First-principles data

formula & space group & method & remark & formation energy referenced to the C2/m phases of Ba$_{4}$Mg$_{2}$P$_{3}$Cl$_{3}$ and Sr$_{4}$Mg$_{2}$P$_{3}$Cl$_{3}$ [meV/atom] \\
\hline
monoclinic Ba2 Cl3 Mg2 P3 Sr2 & Cm & PW91 & doubtful: it includes the strain energy of another functional's geometry & 1.661 \\